Compound; System; Theory; Vertical position of H above the clean surface's outermost atoms [angstrom]; H displacement from the ideal lattice site [angstrom]; Shortest d(H–Ti) [angstrom]; Bader charge on H [e]; Largest atomic displacement in the host lattice [angstrom]
one hydrogen atom incorporated on the silicon sublattice of Ti₅Si₃ at 2.6 Å below the Si/Ti-terminated (0001) face; H relaxed to one side of the vacancy, including the energy of vacancy formation; rev-vdW-DF2; -2.98; 1.07; 1.96; -0.72; 0.90